Computed values

DFT-LDA gives ordered VSnS$_3$Te$_{0.5}$Se$_{0.5}$ (P3m1) a near-Fermi-level density of states (DOS, window half-width ≈ 0.4 eV) of 0.476 states/eV per atom, a spin polarisation of the electronic states near the Fermi level of 63.28 % and a maximum spin magnetic moment on a single atom of 1.149 μB.
PET-OMat-S (machine-learned potential) gives a neutral P vacancy in zinc-blende GaP (F-43m) (32-atom cell, Ga-rich) a defect formation energy of 2.33 eV.